| Compound | System | Method | Remark | Result |
|---|---|---|---|---|
| Ti-doped zinc-blende Al$_{0.67}$Sc$_{0.33}$N (18.8% of cation sites) with 6.25% compensating cation vacancies | fully relaxed, single Al$_{20}$Sc$_{16}$Ti$_{9}$N$_{48}$ SQS | HSE06 on r2SCAN+rVV10 geometries | this method missed its lab check | calculated band gap (counting any defect levels) 1.77 eV |
| bare tungsten(110) | reaction HfCp2Cl2 → C10H9Cl2Hf* + H* (by C-H scission; HfCp2Cl2 = dichlorobis(cyclopentadienyl)hafnium) at a full inhibitor layer of (dimethylamino)trimethylsilane (bound by SiMe3(NMe2) → SiC5H14N* + ½ H2; 2.0 per nm²), cell footprint 1.48 nm², gas pressure set to 10 Pa | transition-state theory on optB88-vdW//r2SCAN+rVV10 | not checked against measurements; from a constrained structure, not a true saddle; the inhibitors move aside, over an unknown barrier; the top may be a constrained point on the way into the layer; with estimated vibrations | log10 of the net rate per site in s⁻¹, ignoring competing reactions (150 °C) -2.3; log10 of the net rate per site in s⁻¹, ignoring competing reactions (250 °C) -2.2; log10 of the net rate per site in s⁻¹, ignoring competing reactions (350 °C) -2.1 |
| gaseous MoCpCl(CO)3⁺ | cation of: tricarbonylchloro(cyclopentadienyl)molybdenum | ωB97M-V//ωB97X-D3(BJ) | - | ground-state spin multiplicity 2 |
| Al,Ce-codoped polar orthorhombic (Pca2_1) HfO$_{2}$ with Al on 6.25% and Ce on 3.12% of the cation sites and compensating vacancies on 1.56% of the O sites | stress-free, single Hf$_{29}$Al$_{2}$CeO$_{63}$ special quasirandom structure, collective polarization reversal through the nonpolar tetragonal intermediate | r2SCAN meta-GGA | not checked against measurements; the tetragonal structure is distorted | switching barrier 44.5 meV per formula unit; energy of the reversed state relative to the start, with the dopants left in place 16.8 meV per formula unit; spontaneous polarization (half the charge switched along c) 43.5 μC/cm² |
| atomic H adsorbed on Ru(0001) precovered with 15.7 Si per nm² | 1.59 nm² cell | r2SCAN+rVV10//rev-vdW-DF2 | the same calculation in rev-vdW-DF2 missed its lab check on clean surfaces; the search may have missed a lower arrangement of the layer | formation energy (against H2(g)) -0.51 eV |
| bare TiN(100) surface versus an amorphous SiO$_{2}$ surface with 4.1 OH per nm² | initial uptake of MoCl5 after the inhibitor trimethoxy(propyl)silane (100 Pa; a full layer wherever it stays), at 10 Pa precursor | transition-state theory on rev-vdW-DF2//r2SCAN+rVV10 (no better than guessing on published processes) | this method missed its lab check on sticking probabilities; first steps on ideal surfaces, not a film's selectivity; one patch of a glass that a learned potential made; the slab has a lower form; this approach missed its lab check on selectivity; uptake on SiO2 may be too low; uptake on TiN(100) may be too high | log10 of the uptake rate on TiN(100) over that on SiO2 (250 °C) 2.0; log10 of the uptake rate on TiN(100) over that on SiO2 (400 °C) 2.5; log10 of the uptake rate on TiN(100) over that on SiO2 (550 °C) 2.8 |
| amorphous In-Ga-Zn-O (In:Ga:Zn = 1:3:2) | In atom (bonded to 5 O; 3.45 Å from the defect) at an O vacancy (charge +2; the missing O was bonded to 1 In and 2 Ga; nearest metals Ga at 2.2 Å, In at 2.6 Å, Ga at 3.0 Å, Zn at 3.4 Å and In at 3.5 Å) | r2SCAN meta-GGA | such values missed their lab check, which had only other elements; a learned potential made the glass; includes a lasting rearrangement of the glass | quadrupole coupling C_Q of ¹¹⁵In 239 MHz; field-gradient asymmetry η 0.77 |
| the reaction Al(CH3)3* + MoF6* → Al(CH3)3F* + MoF5* on Mo(110) | - | harmonic transition-state theory on RPBE//rev-vdW-DF2 | an adsorbed state has a lower form, perhaps behind a barrier; only an estimate, as no saddle converged | log10 of the forward rate constant in s⁻¹ (200 °C, per site at unit coverages) 12.8; log10 of the forward rate constant in s⁻¹ (300 °C, per site at unit coverages) 12.8; log10 of the forward rate constant in s⁻¹ (400 °C, per site at unit coverages) 12.8 |
| CrB-type HfNi | r²SCAN meta-GGA geometry, axes labelled b, c, a from longest to shortest | HSE06 hybrid DFT | - | ballistic conductance per area (across the (001) plane) 0.409 ×10¹⁵ S/m²; ballistic conductance per area (across the (100) plane) 0.555 ×10¹⁵ S/m²; ballistic conductance per area (across the (010) plane) 0.483 ×10¹⁵ S/m²; ballistic conductance per area (across the (110) plane) 0.546 ×10¹⁵ S/m²; ballistic conductance per area (across the (101) plane) 0.536 ×10¹⁵ S/m²; ballistic conductance per area (across the (011) plane) 0.431 ×10¹⁵ S/m² |
| removal of one fluorine atom from an isolated C$_{2}$F$_{5}$COF molecule to leave CF$_{2}$CF$_{2}$CFO | parent molecule: pentafluoropropionyl fluoride | PBE0-D3(BJ)//ωB97X-D3(BJ) | not checked against measurements | bond dissociation energy at 0 K 5.12 eV |
| diamond cubic Si | substitutional Be atom, charge -1, spin 1/2, about C3v symmetry, nucleus: Be with 4 Si at 2.20 to 2.37 Å, part of the defect, 2.37 Å from the atom with the most spin | r2SCAN on HSE06 geometries | probably depends on the cell's size | isotropic ⁹Be hyperfine coupling a -2.23 MHz; axial ⁹Be hyperfine coupling b (A∥ = a + 2b) -1.36 MHz; quadrupole coupling eQVzz/h of ⁹Be 0.69 MHz; net spin on the atom (in its Voronoi cell) 0.096 electrons |
| bond scission of adsorbed CHNH that gives CNH* and H* on rhodium (111) | - | harmonic transition-state theory on RPBE//rev-vdW-DF2 | - | log10 of the forward rate constant in s⁻¹ (200 °C) 7.1; log10 of the forward rate constant in s⁻¹ (300 °C) 8.2; log10 of the forward rate constant in s⁻¹ (400 °C) 9.0; log10 of the backward rate constant in s⁻¹ (300 °C, per site at unit coverages) 4.2 |
| vacancy on an O site in an W(110)/a-SiO$_{2}$/W(110) stack enriched by 1.8 O atoms per square nanometre | 9.8 angstrom from the electrode's outer atomic plane at interface no. 2, inside non-crystalline SiO$_{2}$, bonding partners 2 Si, 8.8×10¹³ per square centimetre | r2SCAN meta-GGA | one site in one model; not checked against measurements | formation energy at the electrode's Fermi level (against O2 molecules) 5.33 eV; scavenging energy to move this site's O into the electrode (negative if favourable) (between the electrode's inner atoms) 5.74 eV; energy to move this site's O to the nearer interface (negative if favourable) 1.21 eV |
| a-InGaZnO$_{4}$ cooled at a rate of 3 × 10¹² K/s | O atom (bonded to 2 In, 1 Ga and 1 Zn; 3.45 Å from the defect) at interstitial H (charge -1; as H on metal; nearest metals Zn at 1.6 Å, Zn at 1.8 Å, Ga at 2.8 Å, Ga at 3.0 Å and In at 3.1 Å) | r2SCAN meta-GGA | not checked against measurements; a learned potential made the glass; usually not the lowest form at this charge; without the cell's charged background, about 0.2 eV higher per unit of positive charge; with the core hole its sign may differ | initial-state O 1s binding-energy shift (relative to its element's mean in the defect-free film) 0.44 eV; initial-state O 1s binding-energy shift (relative to the same atom without the defect) 0.06 eV |
| oxygen vacancy near the a-ZrO$_{2}$/a-Al$_{2}$O$_{3}$ interface | 3-coordinated site (all Zr) in amorphous ZrO$_{2}$, 5.4 Å away from interface 1 | HSE06 hybrid DFT | one site in one model; the glass itself may hold the carrier; a lower structure may be missing; this method missed its lab check | transition level above valence band of amorphous ZrO2 (+2/0) 4.11 eV; transition level below conduction band of amorphous ZrO2 (+2/0) 0.95 eV; transition level above valence band of amorphous Al2O3 (+2/0) 4.14 eV; transition level below conduction band of amorphous Al2O3 (+2/0) 1.30 eV |
| polar o-HfO$_{2}$ co-doped on the cation sublattice with In (3.12%) and Nb (3.12%) | fully relaxed, single Hf$_{30}$InNbO$_{64}$ SQS | HSE06 hybrid DFT | - | mean static permittivity (at fixed strain) 21.4; static permittivity along the long axis a (at fixed strain) 18.8; static permittivity along b (at fixed strain) 23.2; static permittivity along the polar axis c (at fixed strain) 22.1 |